Calculated properties

With DFT (r2SCAN), we obtain for PaNa5S5 (C2/m, No. 12) a VB1–VB2 splitting of 0.01 eV.
With DFT (r2SCAN), we obtain for Na3Tb2TmS6 (C2/m) an enthalpy of formation of -2.15 eV per atom.
With hybrid DFT (HSE06), we obtain for UTl2Se2S2 (Immm, No. 71) a calculated VBM–CBM gap of 0.64 eV.
With r2SCAN+rVV10, we obtain for Ca2Sr2Sb2S (I4/mmm, No. 139) a volume per atom of 32.6 A^3/atom.